Formula  Space group  System  Functional  Result
Li₃NdP₂  #164  (0001) facet  the study of adsorption in HSE06 (starting from r2SCAN's structures)  energy of adsorption of CO from the Heyd–Scuseria–Ernzerhof (HSE06) functional -0.28 eV
D023 MnPd₃  -  -  DFT (r2SCAN)  bulk modulus B0 162 GPa